Simulation summary

HSE06@PBE predicts that the orthorhombic ZnSiN2(010) surface (Pna2_1, No. 33) (15.6 Å film) has an ionisation energy of 7.1 eV. HSEsol predicts that the (0001) surface of hexagonal Na3Bi (P63/mmc) (9.6 Å film) has an ionisation energy of 3.1 eV. PBE gives the CaMg2Bi2(11-20) surface (P-3m1, No. 164) (7.2 Å film) an ionisation energy of 4.2 eV. PBEsol gives a sheet of SnGeSb4Se8 (remark: doubtful) an ionisation energy of 5.4 eV.